First-principles data

crystal  theory  d(C_ads–Mo_surf), shortest [Å]  d(O_ads–Mo_surf), shortest [Å]  maximum C-C bond length within the adsorbate [Å]  C–O bond length in the adsorbate [Å]
cyclo[C(CC)CHCH(O)CHCHCH] adsorbed on Mo(111)  rev-vdW-DF2  2.10  1.93  1.52  1.42